Calculated properties

Compound & Case & Functional & Remark & Result \\
\hline
bare (101) surface of anatase TiO₂ & surface Ti atom (bonded to 5 O, and to Cl of the adsorbate; 0.6 Å below the adsorbate-free surface's top heavy atom) beside reacted SiHCl3 (split into Cl2HSi (on O and Ti) and Cl (on Ti)), adsorbed at a surface density of 0.86 × 10¹⁴ per cm² & PBEsol ΔSCF on r2SCAN+rVV10 geometries & its lab check passed, but had no case like this; its calibration, in a metal, may not carry over; other products may be lower; less sure for a transition metal in a compound & binding energy Eb of the titanium 2p3/2 level with respect to the vacuum level of the surface without adsorbates (calibrated to one measured line) 463.14 eV \\
TiN(001)/m-ZrO₂(010)/TiN(001) (+5.5 O/nm²) & Ti atom (bonded to 4 O at 1.75 to 2.09 Å and 2 N at 2.13 to 2.27 Å; bonded to the added O; 1.2 Å outside the electrode's outer plane) at interstitial O (2.5 Å into the monoclinic ZrO2(010) from the electrode's outer plane) in a stack & PBEsol ΔSCF on r2SCAN geometries & atoms' shifts narrowly missed their lab check; one small model of the interface; includes a wider rearrangement of the stack; atoms move off their sites & Ti 2p3/2 core-electron binding energy (CEBE) from the Fermi level, with one-line calibration to experiment 456.64 eV; Ti 2p core-level shift (CLS) referenced to the mean binding energy within the electrode in the absence of the defect 1.15 eV; initial-state Ti 2p CLS vs. the mean electrode-interior line without the defect 0.75 eV; final-state contribution to the Ti 2p core-level shift relative to the mean line inside the electrode without the defect 0.40 eV \\
hydroxylated (1̄11) surface of monoclinic HfO₂ with 2.3 terminal and 2.3 bridging OH groups per nm² & Ti atom (bonded to 4 F, and to 2 O of the surface) of intact adsorbed TiF4, adsorbed at a surface density of 0.76 × 10¹⁴ per cm² & HSE06 ΔSCF on r2SCAN+rVV10 geometries & its lab check passed, but had no case like this; its calibration, in a metal, may not carry over; less sure, as electrons probably drifted into a level that the hole pulls down; less sure for a transition metal in a compound & binding energy Eb of the titanium 2p3/2 level with respect to the vacuum level of the surface without adsorbates (calibrated to one measured line) 464.66 eV \\
bare TiN(100) & surface Ti atom (bonded to 5 N, and to Cl of the adsorbate; level with the adsorbate-free surface's top heavy atom; one of 3 alike) beside intact adsorbed WOCl4, coverage 0.86 per nm² & RPBE ΔSCF on r2SCAN+rVV10 geometries & its lab check passed, but had no case like this; its calibration, in a metal, may not carry over & EB(Ti 2p3/2) (EF = 0, calibrated to one experimental line) 455.01 eV \\